Calculated properties

monoclinic ZrO2 [#14], Ba_Zr center, charge -1, spin 1/2, about C1 symmetry, nucleus: Ba with 8 O at 2.39 to 3.28 Å, part of the defect, 4.45 Å from the atom with the most spin by DFT-HSE06 (remark: this charge is never the stable one; the isotropic part lacks core polarization) -> isotropic ¹³⁷Ba hyperfine coupling a 88.0 MHz, anisotropic ¹³⁷Ba hyperfine parameter b (A∥ = a + 2b) 27.7 MHz